First-principles data

r2SCAN+SOC gives CrSi2 [P4/mmm] (remark: not the ground state) a net magnetic moment μ of 0.61 μB/atom.
rMS-RPBEl gives cubic La6 Lu1 O2 Sc1 [Fm-3m, cubic] a ΔEf of -1.10 eV atom⁻¹.
DFT-LDA predicts that trigonal Be2 Hg2 S1 Se3 [P3m1, trigonal] (remark: doubtful: it includes the strain energy of another functional's geometry) has a ΔEf of -0.42 eV atom⁻¹.
r2SCAN meta-GGA predicts that tetragonal Cu1 In3 Pd4 [P4/mmm, tetragonal] (on the lattice of Pd4CuAl3) has a phonon-limited basal-plane resistivity at room temperature of 4.178 μΩ cm, a phonon-induced electrical resistivity in the c direction at room temperature of 4.970 μΩ cm, a dimensionless electron–phonon coupling λel-ph of 0.206 and an electronic mean free path ℓ at room temperature of 26.55 nm.
WC gives HfTi2PtAu2Al3 [Amm2] a DOS within ~0.2 eV of EF of 0.458 states/eV per atom.
HSE06 hybrid DFT predicts that trigonal As1 O6 Sb1 Sr1 [P312, trigonal] has a computed Eg (direct) of 5.201 eV.
r2SCAN meta-GGA predicts that WC-type TaN has an elastic Debye temperature θD of 616.1 K.
SevenNet-0 (machine-learned potential) gives LiYPdSi [F-43m] a frequency of the lowest Γ-point optical mode (negative values denote imaginary frequencies) of 114.0 cm^-1.
DFT (PBEsol) predicts that MgZrIrAl [F-43m] (on the lattice of MgZrIrIn) (remark: without LO-TO splitting) has a highest-frequency Γ mode without LO–TO splitting of 304 cm^-1.
HSE06 hybrid DFT predicts that rhombohedral N6 Nb4 V1 Zr1 [R3, rhombohedral] has a cell volume per atom of 10.4 Å³ per atom.
r2SCAN meta-GGA gives rhombohedral Cu3 Nb1 Se3 Te1 [R3m, rhombohedral] a frequency of the lowest Γ-point optical mode (negative values denote imaginary frequencies) of 72.49 cm^-1, a mean high-frequency relative permittivity of 7.459 and a n_avg (long-wavelength limit, mean over directions) of 2.731.
MACE-MPA-0 (machine-learned potential) gives Mg2InPN4 [Pmn21] a cell volume per atom of 12.2 Å³ per atom.